CsNaPH in P3m1, at 1 GPa / SG4 (remark: without LO-TO splitting) / top zone-centre optical mode 2174 cm⁻¹
In₄AlSb₅ in I-4m2 / r²SCAN / directionally averaged hole effective mass (harmonic mean) 0.064 m_e